Simulation summary

1. Rb2Er2TeS6 (space group C2/m): HSE (remark: 4f levels left out) calculated direct band gap 3.15 eV